Simulation summary

Calculations on the reaction AlH(Cp)* → Al(Cp)* + H* on Al-terminated D023-ZrAl3(110) with harmonic transition-state theory on r²SCAN+rVV10//rev-vdW-DF2 (remark: the same calculation in rev-vdW-DF2 missed its lab check on barriers) yield a log10 of the forward rate constant in s⁻¹ (200 °C) of 11.3, a log10 of the forward rate constant in s⁻¹ (300 °C) of 11.6, a log10 of the forward rate constant in s⁻¹ (400 °C) of 11.8 and a log10 of the backward rate constant in s⁻¹ (300 °C, per site at unit coverages) of 11.4. With harmonic transition-state theory on r²SCAN+rVV10//rev-vdW-DF2, we obtain for the formation of 2 O* from surface-bound O2 on the (211) facet of Rh with CH2CHCH2 already adsorbed at an areal density of 2.8 nm⁻² (A = 1.07 nm²) (remark: the same calculation in rev-vdW-DF2 missed its lab check on clean surfaces' barriers; the slab's lower magnetic state isn't used) a log10 of the forward rate constant in s⁻¹ (200 °C) of 9.6, a log10 of the forward rate constant in s⁻¹ (300 °C) of 10.2 and a log10 of the forward rate constant in s⁻¹ (400 °C) of 10.7. Calculations on the reaction HCOOH* → CHOH* + O* on Ru(0001) precovered with 1.9 (MeCp) per nm² (1.59 nm² cell) with harmonic transition-state theory on r²SCAN+rVV10//rev-vdW-DF2 (remark: the same calculation in rev-vdW-DF2 missed its lab check on clean surfaces' barriers) yield a log10 of the forward rate constant in s⁻¹ (200 °C) of 4.7, a log10 of the forward rate constant in s⁻¹ (300 °C) of 6.0 and a log10 of the forward rate constant in s⁻¹ (400 °C) of 6.9. With harmonic transition-state theory on optB88-vdW//rev-vdW-DF2, we obtain for SiH2F(ads) → SiHF(ads) + H(ads) on CoSi2(110) with mixed Co/Si termination (remark: the same calculation in rev-vdW-DF2 missed its lab check on barriers) a log10 of the forward rate constant in s⁻¹ (200 °C) of 12.3, a log10 of the forward rate constant in s⁻¹ (300 °C) of 12.5, a log10 of the forward rate constant in s⁻¹ (400 °C) of 12.6 and a log10 of the backward rate constant in s⁻¹ (300 °C, per site at unit coverages) of 13.0. With harmonic transition-state theory on rev-vdW-DF2, we obtain for bond cleavage in SiCl4* forming SiCl3* + Cl* on Si-terminated tetragonal WSi2(112) after preadsorption of 8.0 Cl atoms nm⁻² (A = 1.24 nm²) (remark: this method missed its lab check on clean surfaces' barriers; the surface itself rearranges; the layer has a lower arrangement that the search missed; the barrier may be too high, as the path starts above the reactants' lowest state; the layer rearranges into a higher form than its reference, and a lower one may exist; may include a further rebuilding of the surface; may be too fast, as any rise to the separated fragments isn't counted) a log10 of the forward rate constant in s⁻¹ (200 °C) of -19.4, a log10 of the forward rate constant in s⁻¹ (300 °C) of -14.0 and a log10 of the forward rate constant in s⁻¹ (400 °C) of -10.2. Calculations on the reaction SiH3CH3* → SiH2CH3* + H* on Si-terminated C54-TiSi2(111) precovered with 10.3 CH3 per nm² (1.36 nm² cell) with harmonic transition-state theory on rev-vdW-DF2 (remark: this method missed its lab check on clean surfaces' barriers; the surface itself rearranges; the layer rearranges into a lower form than its reference; the layer has a lower arrangement that the search missed; the barrier may be too high, as the path starts above the reactants' lowest state; counts from the reactant's rearranged layer; may include a further rebuilding of the surface) yield a log10 of the forward rate constant in s⁻¹ (200 °C) of -13.1, a log10 of the forward rate constant in s⁻¹ (300 °C) of -9.0 and a log10 of the forward rate constant in s⁻¹ (400 °C) of -6.0. Calculations on the reaction OH* → H* + O* on Ru/Si-terminated CsCl-type RuSi(110) precovered with 12.3 Si per nm² (0.97 nm² cell) with harmonic transition-state theory on RPBE//rev-vdW-DF2 yield a log10 of the forward rate constant in s⁻¹ (200 °C) of 6.3, a log10 of the forward rate constant in s⁻¹ (300 °C) of 7.4, a log10 of the forward rate constant in s⁻¹ (400 °C) of 8.2 and a log10 of the backward rate constant in s⁻¹ (300 °C, per site at unit coverages) of -2.8. With harmonic transition-state theory on RPBE//rev-vdW-DF2, we obtain for the reaction HCOOH* → HCOO* + H* on Mo(321) precovered with 3.0 (CH3)3CN per nm² (1.67 nm² cell) (remark: the layer rearranges into a lower form than its reference; the layer has a lower arrangement that the search missed; counts from the reactant's rearranged layer; the search may have missed a lower arrangement of the layer) a log10 of the forward rate constant in s⁻¹ (200 °C) of 6.4, a log10 of the forward rate constant in s⁻¹ (300 °C) of 7.6 and a log10 of the forward rate constant in s⁻¹ (400 °C) of 8.4. With harmonic transition-state theory on RPBE//rev-vdW-DF2, we obtain for the reaction Ir(C2H4)2(Cp)* → Ir(C2H4)2* + (Cp)* on Ir(111) precovered with 5.6 CO per nm² (A = 1.61 nm²) (remark: DFT didn't follow the whole path; may be too fast, as any rise to the separated fragments isn't counted; the reactant is unbound in this method, so this means little) a log10 of the forward rate constant in s⁻¹ (200 °C) of -2.8, a log10 of the forward rate constant in s⁻¹ (300 °C) of -0.4 and a log10 of the forward rate constant in s⁻¹ (400 °C) of 1.4. Calculations on the reaction Zn(C2H5)* → Zn* + C2H5* on Pt(111) with harmonic transition-state theory on rev-vdW-DF2 (remark: this method missed its lab check on barriers; no saddle, as the path falls straight to the products) yield a log10 of the forward rate constant in s⁻¹ (200 °C) of 9.7, a log10 of the forward rate constant in s⁻¹ (300 °C) of 10.0, a log10 of the forward rate constant in s⁻¹ (400 °C) of 10.1 and a log10 of the backward rate constant in s⁻¹ (300 °C, per site at unit coverages) of 7.8. With harmonic transition-state theory on RPBE//rev-vdW-DF2, we obtain for the reaction Si3H8* → SiH3SiH2* + SiH3* on Si-terminated NbSi2(10-12) precovered with 3.9 N(CH3)2 per nm² (A = 1.53 nm²) (remark: an adsorbed state may be short-lived; it may split as it lands; the surface itself rearranges; the layer rearranges into a higher form than its reference, and a lower one may exist; only an estimate, as no saddle converged; the reactant is unbound in this method, so this means little) a log10 of the forward rate constant in s⁻¹ (200 °C) of -11.2, a log10 of the forward rate constant in s⁻¹ (300 °C) of -7.8 and a log10 of the forward rate constant in s⁻¹ (400 °C) of -5.4. Calculations on the dissociation of adsorbed PF3 into adsorbed PF2 and F on Mo/Si-terminated tetragonal MoSi2(110) with harmonic transition-state theory on optB88-vdW//rev-vdW-DF2 (remark: the same calculation in rev-vdW-DF2 missed its lab check on barriers) yield a log10 of the forward rate constant in s⁻¹ (200 °C) of 4.6, a log10 of the forward rate constant in s⁻¹ (300 °C) of 6.0, a log10 of the forward rate constant in s⁻¹ (400 °C) of 6.9, a log10 of the backward rate constant in s⁻¹ (300 °C, per site at unit coverages) of 7.7 and a log10 of the reaction probability per collision from the gas (300 °C) of 0.0. With harmonic transition-state theory on r²SCAN+rVV10//rev-vdW-DF2, we obtain for the reaction SiHCl3* → SiHCl2* + Cl* on Si-terminated TaSi2(10-12) precovered with 17.7 Ta per nm² (1.53 nm² cell) (remark: the same calculation in rev-vdW-DF2 missed its lab check on clean surfaces' barriers; an adsorbed state may be short-lived; it may split as it lands; the layer has a lower arrangement that the search missed; the saddle is mainly another motion than the bond's breaking; further bonds break past the saddle) a log10 of the forward rate constant in s⁻¹ (200 °C) of 12.5, a log10 of the forward rate constant in s⁻¹ (300 °C) of 12.6 and a log10 of the forward rate constant in s⁻¹ (400 °C) of 12.7. With harmonic transition-state theory on r²SCAN+rVV10//rev-vdW-DF2, we obtain for the reaction Ni(CH2CHCH2)(Cp)* → Ni(CH2CHCH)(Cp)* + H* on Al/Ni-terminated NiAl(110) precovered with 2.1 CH3CH(CH2)CH3 per nm² (0.94 nm² cell) (remark: the same calculation in rev-vdW-DF2 missed its lab check on clean surfaces' barriers; may be too fast, as any rise to the separated fragments isn't counted) a log10 of the forward rate constant in s⁻¹ (200 °C) of 3.4, a log10 of the forward rate constant in s⁻¹ (300 °C) of 5.0, a log10 of the forward rate constant in s⁻¹ (400 °C) of 6.1 and a log10 of the reaction probability per collision from the gas (300 °C, if the layer doesn't block it) of -5.1. Calculations on adsorbed CCO → adsorbed C2 + adsorbed O on η2-CuAl(001) with Al/Cu termination, lattice axes labelled so that b < c < a with harmonic transition-state theory on optB88-vdW//rev-vdW-DF2 (remark: the same calculation in rev-vdW-DF2 missed its lab check on barriers; the surface itself rearranges) yield a log10 of the forward rate constant in s⁻¹ (200 °C) of 5.3, a log10 of the forward rate constant in s⁻¹ (300 °C) of 6.5, a log10 of the forward rate constant in s⁻¹ (400 °C) of 7.4 and a log10 of the backward rate constant in s⁻¹ (300 °C, per site at unit coverages) of 1.8. With harmonic transition-state theory on RPBE//rev-vdW-DF2, we obtain for the SiHCl3* → SiCl3* + H* step on IrSi(011) with Si termination, axes b < a < c, and 5.1 F per nm² preadsorbed (A = 1.57 nm²) (remark: may be too fast, as any rise to the separated fragments isn't counted; the reactant is unbound in this method, so this means little) a log10 of the forward rate constant in s⁻¹ (200 °C) of 6.2, a log10 of the forward rate constant in s⁻¹ (300 °C) of 7.2 and a log10 of the forward rate constant in s⁻¹ (400 °C) of 8.0. With harmonic transition-state theory on RPBE//rev-vdW-DF2, we obtain for the cleavage of CH3CHCHC* into CH2CHCHC* and H* on the Al/Cu-terminated (101) surface of θ-phase CuAl2 a log10 of the forward rate constant in s⁻¹ (200 °C) of 0.0, a log10 of the forward rate constant in s⁻¹ (300 °C) of 2.2 and a log10 of the forward rate constant in s⁻¹ (400 °C) of 3.8. Calculations on the reaction Co(acac)3* → Co(acac)2* + acac* on Co/Si-terminated CoSi(100) precovered with 14.1 Si per nm² (1.56 nm² cell, acac: acetylacetonate) with harmonic transition-state theory on rev-vdW-DF2 (remark: this method missed its lab check on clean surfaces' barriers; the surface itself rearranges; may be too fast, as any rise to the separated fragments isn't counted) yield a log10 of the forward rate constant in s⁻¹ (200 °C) of 13.0, a log10 of the forward rate constant in s⁻¹ (300 °C) of 13.1 and a log10 of the forward rate constant in s⁻¹ (400 °C) of 13.1. With harmonic transition-state theory on optB88-vdW//rev-vdW-DF2, we obtain for the reaction SiH3CH3* → CH3* + SiH3* on Si-terminated NiSi2(111) precovered with 1.7 PF3 per nm² (A = 1.15 nm²) (remark: the same calculation in rev-vdW-DF2 missed its lab check on clean surfaces' barriers) a log10 of the forward rate constant in s⁻¹ (200 °C) of -6.3, a log10 of the forward rate constant in s⁻¹ (300 °C) of -3.3, a log10 of the forward rate constant in s⁻¹ (400 °C) of -1.1 and a log10 of the reaction probability per collision from the gas (300 °C, if the layer doesn't block it) of -14.4. With harmonic transition-state theory on optB88-vdW//rev-vdW-DF2, we obtain for the reaction Ru(tmm)(CO)3* → Ru(CH2C(CH)CH2)(CO)3* + H* on Al-terminated RuAl(100) precovered with 22.3 Ru per nm² (1.61 nm² cell, tmm: trimethylenemethane) (remark: the same calculation in rev-vdW-DF2 missed its lab check on clean surfaces' barriers; an adsorbed state may be short-lived; it may split as it lands; the program warned about an electronic state; the search may have missed a lower arrangement of the layer; may be too fast, as any rise to the separated fragments isn't counted) a log10 of the forward rate constant in s⁻¹ (200 °C) of 8.1, a log10 of the forward rate constant in s⁻¹ (300 °C) of 9.0 and a log10 of the forward rate constant in s⁻¹ (400 °C) of 9.6. Calculations on the reaction Ni(CH2CHCH2)(Cp)* → Ni(Cp)* + CH2CHCH2* on Ni/Si-terminated NiSi(111) precovered with 2.6 H per nm² (A = 1.16 nm²) with harmonic transition-state theory on r²SCAN+rVV10//rev-vdW-DF2 (remark: the same calculation in rev-vdW-DF2 missed its lab check on clean surfaces' barriers; the layer rearranges into a higher form than its reference, and a lower one may exist; the barrier may be too high, as the path starts above the reactants' lowest state; may be too fast, as any rise to the separated fragments isn't counted) yield a log10 of the forward rate constant in s⁻¹ (200 °C) of 4.8, a log10 of the forward rate constant in s⁻¹ (300 °C) of 6.3 and a log10 of the forward rate constant in s⁻¹ (400 °C) of 7.4. With harmonic transition-state theory on RPBE//rev-vdW-DF2, we obtain for the reaction Hf(CH3OH)(MeCp)2N* → Hf(MeCp)2N* + CH3OH* on Hf/N-terminated HfN(100) a log10 of the forward rate constant in s⁻¹ (200 °C) of 11.4, a log10 of the forward rate constant in s⁻¹ (300 °C) of 11.6 and a log10 of the forward rate constant in s⁻¹ (400 °C) of 11.7. Calculations on Al(CH2CHCH2)I2(a) → Al(CH2CHCH2)I(a) + I(a) on the Al-terminated (10-11) face of Ni2Al3 with harmonic transition-state theory on optB88-vdW//rev-vdW-DF2 (remark: the same calculation in rev-vdW-DF2 missed its lab check on barriers) yield a log10 of the forward rate constant in s⁻¹ (200 °C) of 8.8, a log10 of the forward rate constant in s⁻¹ (300 °C) of 9.7, a log10 of the forward rate constant in s⁻¹ (400 °C) of 10.3, a log10 of the backward rate constant in s⁻¹ (300 °C, per site at unit coverages) of 6.6 and a log10 of the reaction probability per collision from the gas (300 °C) of 0.0. Calculations on the reaction Al(N(CH3)2)3* → Al(N(CH3)2)2* + N(CH3)2* on Al/Sc-terminated Al3Sc(111) precovered with 10.3 Sc per nm² (A = 2.03 nm²) with harmonic transition-state theory on rev-vdW-DF2 (remark: this method missed its lab check on clean surfaces' barriers; the surface itself rearranges; may be too fast, as any rise to the separated fragments isn't counted) yield a log10 of the forward rate constant in s⁻¹ (200 °C) of 10.6, a log10 of the forward rate constant in s⁻¹ (300 °C) of 11.0, a log10 of the forward rate constant in s⁻¹ (400 °C) of 11.2 and a log10 of the reaction probability per collision from the gas (300 °C) of 0.0.